Within scalar-relativistic r2SCAN, an isolated neutral Al–Rb atom pair (unrestricted formalism, lowest electronic state obtained) is found to have a ⟨S**2⟩ at r = 1.8 Å of 2.05, a ⟨S**2⟩ at r = 2 Å of 2.05, a ⟨S**2⟩ at r = 2.2 Å of 2.04, a ⟨S**2⟩ at r = 2.4 Å of 2.04, a ⟨S**2⟩ at r = 2.6 Å of 2.02 and a ⟨S**2⟩ at r = 2.8 Å of 2.02.

Within scalar-relativistic r2SCAN, an isolated neutral He–Ga atom pair (unrestricted formalism, lowest electronic state obtained) is found to have a ⟨S**2⟩ at r = 0.3 Å of 3.75, a ⟨S**2⟩ at r = 0.35 Å of 3.75, a ⟨S**2⟩ at r = 0.4 Å of 3.75, a ⟨S**2⟩ at r = 0.45 Å of 3.75, a ⟨S**2⟩ at r = 0.5 Å of 3.75 and a ⟨S**2⟩ at r = 0.6 Å of 0.76.

an isolated neutral Ag–Au atom pair (unrestricted formalism, lowest electronic state obtained) was studied in scalar-relativistic r2SCAN, where its ⟨S**2⟩ at r = 0.9 Å equals 0.00, its ⟨S**2⟩ at r = 1 Å equals 2.44, its ⟨S**2⟩ at r = 1.1 Å equals 6.01, its ⟨S**2⟩ at r = 1.2 Å equals 2.32, its ⟨S**2⟩ at r = 1.3 Å equals 0.00 and its ⟨S**2⟩ at r = 1.4 Å equals 0.00.

Within scalar-relativistic r2SCAN, an isolated neutral Cr–Ru atom pair (unrestricted formalism, lowest electronic state obtained) is found to have a ⟨S**2⟩ at r = 1.2 Å of 2.02, a ⟨S**2⟩ at r = 1.3 Å of 2.06, a ⟨S**2⟩ at r = 1.4 Å of 2.21, a ⟨S**2⟩ at r = 1.5 Å of 2.17, a ⟨S**2⟩ at r = 1.6 Å of 2.17 and a ⟨S**2⟩ at r = 1.8 Å of 2.33.

Within scalar-relativistic r2SCAN, an isolated neutral Kr–Cd atom pair (unrestricted formalism, lowest electronic state obtained) is found to have a ⟨S**2⟩ at r = 3.5 Å of 0.00.

an isolated neutral Li–Be atom pair (unrestricted formalism, lowest electronic state obtained) was studied in scalar-relativistic r2SCAN, where its ⟨S**2⟩ at r = 0.6 Å equals 3.75, its ⟨S**2⟩ at r = 0.7 Å equals 3.75, its ⟨S**2⟩ at r = 0.8 Å equals 3.75, its ⟨S**2⟩ at r = 0.9 Å equals 3.75, its ⟨S**2⟩ at r = 1 Å equals 3.75 and its ⟨S**2⟩ at r = 1.1 Å equals 3.75.

an isolated pair of neutral He and Sc atoms (lowest electronic state found, spin-unrestricted) was studied in scalar-relativistic r2SCAN, where its ⟨S**2⟩ at r = 1.2 Å equals 1.00, its ⟨S**2⟩ at r = 1.3 Å equals 1.08, its ⟨S**2⟩ at r = 1.4 Å equals 1.15, its ⟨S**2⟩ at r = 1.5 Å equals 1.20, its ⟨S**2⟩ at r = 1.6 Å equals 1.24 and its ⟨S**2⟩ at r = 1.8 Å equals 1.28.

an isolated neutral Ne–Fe atom pair (unrestricted formalism, lowest electronic state obtained) was studied in scalar-relativistic r2SCAN, where its ⟨S**2⟩ at r = 0.45 Å equals 2.10, its ⟨S**2⟩ at r = 0.5 Å equals 2.10, its ⟨S**2⟩ at r = 0.6 Å equals 2.06, its ⟨S**2⟩ at r = 0.7 Å equals 2.02, its ⟨S**2⟩ at r = 0.8 Å equals 2.00 and its ⟨S**2⟩ at r = 0.9 Å equals 2.01.

an isolated neutral Al–I atom pair (unrestricted formalism, lowest electronic state obtained) was studied in scalar-relativistic r2SCAN, where its ⟨S**2⟩ at r = 2 Å equals 0.00 and its ⟨S**2⟩ at r = 2.2 Å equals 0.00.

Within scalar-relativistic r2SCAN, an isolated neutral Zn–Au atom pair (unrestricted formalism, lowest electronic state obtained) is found to have a ⟨S**2⟩ at r = 0.8 Å of 0.76, a ⟨S**2⟩ at r = 0.9 Å of 0.76, a ⟨S**2⟩ at r = 1 Å of 0.76, a ⟨S**2⟩ at r = 1.1 Å of 0.76, a ⟨S**2⟩ at r = 1.2 Å of 0.76 and a ⟨S**2⟩ at r = 1.3 Å of 0.76.

Within scalar-relativistic r2SCAN, an isolated neutral F–Re atom pair (unrestricted formalism, lowest electronic state obtained) is found to have a ⟨S**2⟩ at r = 1.1 Å of 0.00, a ⟨S**2⟩ at r = 1.2 Å of 0.00, a ⟨S**2⟩ at r = 1.3 Å of 0.00, a ⟨S**2⟩ at r = 1.4 Å of 2.01, a ⟨S**2⟩ at r = 1.5 Å of 6.03 and a ⟨S**2⟩ at r = 1.6 Å of 6.03.

an isolated neutral Ne–Ag atom pair (unrestricted formalism, lowest electronic state obtained) was studied in scalar-relativistic r2SCAN, where its ⟨S**2⟩ at r = 1.1 Å equals 0.75, its ⟨S**2⟩ at r = 1.2 Å equals 0.75, its ⟨S**2⟩ at r = 1.3 Å equals 0.75, its ⟨S**2⟩ at r = 1.4 Å equals 0.75, its ⟨S**2⟩ at r = 1.5 Å equals 0.75 and its ⟨S**2⟩ at r = 1.6 Å equals 0.75.

Within scalar-relativistic r2SCAN, an isolated neutral O–Ta atom pair (unrestricted formalism, lowest electronic state obtained) is found to have a ⟨S**2⟩ at r = 0.5 Å of 0.75, a ⟨S**2⟩ at r = 0.6 Å of 0.76, a ⟨S**2⟩ at r = 0.7 Å of 0.76, a ⟨S**2⟩ at r = 0.8 Å of 1.76, a ⟨S**2⟩ at r = 0.9 Å of 3.76 and a ⟨S**2⟩ at r = 1 Å of 3.76.

Within scalar-relativistic r2SCAN, an isolated pair of neutral Co atoms (lowest electronic state found, spin-unrestricted) is found to have a ⟨S**2⟩ at r = 0.6 Å of 6.00, a ⟨S**2⟩ at r = 0.7 Å of 2.02, a ⟨S**2⟩ at r = 0.8 Å of 2.02, a ⟨S**2⟩ at r = 0.9 Å of 2.02, a ⟨S**2⟩ at r = 1 Å of 2.01 and a ⟨S**2⟩ at r = 1.1 Å of 2.02.

Within scalar-relativistic r2SCAN, an isolated neutral Mo–Hf atom pair (unrestricted formalism, lowest electronic state obtained) is found to have a ⟨S**2⟩ at r = 0.35 Å of 2.01, a ⟨S**2⟩ at r = 0.4 Å of 2.02, a ⟨S**2⟩ at r = 0.45 Å of 0.00, a ⟨S**2⟩ at r = 0.5 Å of 0.00, a ⟨S**2⟩ at r = 0.6 Å of 0.00 and a ⟨S**2⟩ at r = 0.7 Å of 0.00.

Within scalar-relativistic r2SCAN, an isolated neutral Al–P atom pair (unrestricted formalism, lowest electronic state obtained) is found to have a ⟨S**2⟩ at r = 0.9 Å of 0.00, a ⟨S**2⟩ at r = 1 Å of 0.00, a ⟨S**2⟩ at r = 1.1 Å of 0.00, a ⟨S**2⟩ at r = 1.2 Å of 0.00, a ⟨S**2⟩ at r = 1.3 Å of 0.00 and a ⟨S**2⟩ at r = 1.4 Å of 0.00.

an isolated pair of neutral As and Zr atoms (lowest electronic state found, spin-unrestricted) was studied in scalar-relativistic r2SCAN, where its ⟨S**2⟩ at r = 1.3 Å equals 3.76, its ⟨S**2⟩ at r = 1.4 Å equals 3.76, its ⟨S**2⟩ at r = 1.5 Å equals 3.76, its ⟨S**2⟩ at r = 1.6 Å equals 3.76, its ⟨S**2⟩ at r = 1.8 Å equals 0.77 and its ⟨S**2⟩ at r = 2 Å equals 0.76.

Within scalar-relativistic r2SCAN, the isolated neutral O–O diatomic system (unrestricted formalism, lowest electronic state obtained) is found to have a ⟨S**2⟩ at r = 0.8 Å of 2.00, a ⟨S**2⟩ at r = 0.9 Å of 2.01, a ⟨S**2⟩ at r = 1 Å of 2.01 and a ⟨S**2⟩ at r = 1.1 Å of 2.01.

Within scalar-relativistic r2SCAN, an isolated neutral Ba–Hg atom pair (unrestricted formalism, lowest electronic state obtained) is found to have a ⟨S**2⟩ at r = 0.9 Å of 2.01, a ⟨S**2⟩ at r = 1 Å of 2.02, a ⟨S**2⟩ at r = 1.1 Å of 2.02, a ⟨S**2⟩ at r = 1.2 Å of 2.02, a ⟨S**2⟩ at r = 1.3 Å of 2.02 and a ⟨S**2⟩ at r = 1.4 Å of 2.02.

an isolated pair of neutral Li atoms (lowest electronic state found, spin-unrestricted) was studied in scalar-relativistic r2SCAN, where its ⟨S**2⟩ at r = 0.05 Å equals 2.01, its ⟨S**2⟩ at r = 0.07 Å equals 2.01, its ⟨S**2⟩ at r = 0.1 Å equals 2.01, its ⟨S**2⟩ at r = 0.125 Å equals 0.00, its ⟨S**2⟩ at r = 0.15 Å equals 0.00 and its ⟨S**2⟩ at r = 0.2 Å equals 0.00.

an isolated neutral B–La atom pair (unrestricted formalism, lowest electronic state obtained) was studied in scalar-relativistic r2SCAN, where its ⟨S**2⟩ at r = 1 Å equals 0.00, its ⟨S**2⟩ at r = 1.1 Å equals 0.00, its ⟨S**2⟩ at r = 1.2 Å equals 0.00, its ⟨S**2⟩ at r = 1.3 Å equals 0.00, its ⟨S**2⟩ at r = 1.4 Å equals 0.00 and its ⟨S**2⟩ at r = 1.5 Å equals 0.00.

an isolated neutral B–Sc atom pair (unrestricted formalism, lowest electronic state obtained) was studied in scalar-relativistic r2SCAN, where its ⟨S**2⟩ at r = 0.8 Å equals 0.00, its ⟨S**2⟩ at r = 0.9 Å equals 0.00, its ⟨S**2⟩ at r = 1 Å equals 0.00, its ⟨S**2⟩ at r = 1.1 Å equals 0.00, its ⟨S**2⟩ at r = 1.2 Å equals 0.00 and its ⟨S**2⟩ at r = 1.3 Å equals 0.00.

an isolated neutral Mg–Au atom pair (unrestricted formalism, lowest electronic state obtained) was studied in scalar-relativistic r2SCAN, where its ⟨S**2⟩ at r = 1.2 Å equals 0.76, its ⟨S**2⟩ at r = 1.3 Å equals 0.76, its ⟨S**2⟩ at r = 1.4 Å equals 0.76, its ⟨S**2⟩ at r = 1.5 Å equals 0.76, its ⟨S**2⟩ at r = 1.6 Å equals 0.76 and its ⟨S**2⟩ at r = 1.8 Å equals 0.76.

Within scalar-relativistic r2SCAN, an isolated neutral N–Au atom pair (unrestricted formalism, lowest electronic state obtained) is found to have a ⟨S**2⟩ at r = 1.8 Å of 2.02.